{"formula": "rhombohedral Pu₂ClF₄", "sg": "R3̄m, rhombohedral", "xc": "r2SCAN+U", "unscreened plasma energy of free electrons [eV]": 0.37, "lowest plasmon [eV]": 0.58, "width of clear window above plasmon [eV]": 2.52, "sunlight absorbed by an opaque piece [%]": 90, "daylight through a 10 nm film [%]": 95, "mean interband ε2 from 800 to 2500 nm": 0.10}
{"formula": "Y2Zn5Al3", "sg": "Ibam", "xc": "DFT-r2SCAN", "mean Bader basin volume (Y) [Å³]": 16.8, "mean Bader basin volume (Zn) [Å³]": 21.3, "mean Bader basin volume (Al) [Å³]": 13.8}
{"formula": "triclinic Zr₅CuS₁₀", "sg": "P1, triclinic", "xc": "DFT-r2SCAN", "mean Bader charge (Cu) [e]": 0.57, "mean Bader charge (Zr) [e]": 2.13, "mean Bader charge (S) [e]": -1.12}
{"formula": "orthorhombic CuPt₁₄Ge", "sg": "Cmmm, orthorhombic", "xc": "DFT-r2SCAN", "electrons per atom (filled shells, Ge 4p)": 2.7, "band centre from the Fermi level (filled shells, Ge 4p) [eV]": -5.09}